First-principles data

the reaction Ru(chd)(CO)3* → Ru(cyclo[CH2CHCHCHCHCH])(CO)3* + H* on Ru(0001) precovered with 10.1 O per nm², 1.59 nm² cell, chd: 1,3-cyclohexadiene; optB88-vdW//rev-vdW-DF2 (remark: this method puts whole depositions too far uphill); reaction energy E_rxn, non-interacting separate adsorbates: -0.04 eV
elementary step SiBr₃* + * → SiBr₂* + Br* on Mo(110); optB88-vdW//rev-vdW-DF2 (remark: not checked against measurements); reaction energy E_rxn, non-interacting separate adsorbates: -1.82 eV